MnF₄ (manganese tetrafluoride) [P2₁/c, no. 14] by r2SCAN+U+rVV10 and HSE06 → frequency of the most intense IR-active phonon 525 cm^-1, intensity of the strongest IR band 247 km/mol, total infrared absorption intensity 1618 km/mol, largest ωLO among the polar modes 802 cm^-1